| compound | system | functional | remark | result |
|---|---|---|---|---|
| gaseous Hf(NH2)3 | name: triamidohafnium | CCSD(T)//ωB97X-D3(BJ) | not checked against measurements | vertical ionization energy 5.95 eV; adiabatic ionization energy 5.86 eV; vertical electron affinity 0.33 eV; adiabatic electron affinity 0.42 eV; anion vertical detachment energy 0.59 eV |
| gaseous LuBr3 | name: lutetium tribromide | PBE0-D3(BJ)//ωB97X-D3(BJ) | not checked against measurements | vertical ionization energy 10.17 eV; adiabatic ionization energy 9.84 eV; vertical electron affinity 1.57 eV; adiabatic electron affinity 1.67 eV; anion vertical detachment energy 1.84 eV |
| gaseous GeF4 | name: germanium tetrafluoride | ωB97M-V//ωB97X-D3(BJ) | unsure, as CCSD(T) disagrees | vertical ionization energy 15.74 eV |
| gaseous [GaBr3]2 | name: gallium tribromide dimer | B2GP-PLYP-D3(BJ)//ωB97X-D3(BJ) | - | vertical ionization energy 10.60 eV |
| gaseous TiCl(NMe2) | name: chloro(dimethylamido)titanium | r2SCAN-D4//ωB97X-D3(BJ) | not checked against measurements | vertical ionization energy 6.82 eV; adiabatic ionization energy 6.66 eV; vertical electron affinity 0.46 eV |
| gaseous MoCl(CO)5 | name: pentacarbonylchloromolybdenum | PBE0-D3(BJ)//ωB97X-D3(BJ) | not checked against measurements | vertical ionization energy 8.25 eV; adiabatic ionization energy 7.96 eV; vertical electron affinity 3.15 eV; adiabatic electron affinity 3.48 eV; anion vertical detachment energy 3.75 eV |
| gaseous Ga(vinyl) | name: vinylgallium | PBE0-D3(BJ)//ωB97X-D3(BJ) | not checked against measurements | vertical ionization energy 7.96 eV; adiabatic ionization energy 7.77 eV |
| gaseous PMe2(NHMe) | name: dimethyl(methylamino)phosphine | B2GP-PLYP-D3(BJ)//ωB97X-D3(BJ) | not checked against measurements | vertical ionization energy 8.45 eV; adiabatic ionization energy 7.22 eV |